Computed values

With scalar-relativistic PBE0, we obtain for a two-atom system of uncharged Ta and Pb in free space (lowest state identified, atoms colliding head-on, vs. initial relative kinetic energy) (remark: not checked against measurements; lacks spin-orbit coupling, which matters here) a classical turning point at 1 eV of 2.126 angstrom, a classical turning point at 3 eV of 2.020 angstrom, a classical turning point at 10 eV of 1.822 angstrom, a classical turning point at 30 eV of 1.579 angstrom and a classical turning point at 100 eV of 1.288 angstrom. Calculations on a two-atom system of uncharged Lu and Re in free space (lowest state identified, atoms colliding head-on, vs. initial relative kinetic energy) with scalar-relativistic CCSD(T) (remark: not checked against measurements; lacks spin-orbit coupling, which matters here) yield a classical turning point at 10 eV of 1.630 angstrom, a classical turning point at 30 eV of 1.426 angstrom and a classical turning point at 100 eV of 1.188 angstrom. Calculations on a two-atom system of uncharged V and Zr in free space (lowest state identified, atoms colliding head-on, vs. initial relative kinetic energy) with scalar-relativistic CCSD(T) (remark: not checked against measurements; less sure, as one determinant describes the pair poorly) yield a classical turning point at 1 eV of 1.633 angstrom, a classical turning point at 3 eV of 1.565 angstrom, a classical turning point at 10 eV of 1.427 angstrom and a classical turning point at 300 eV of 0.802 angstrom.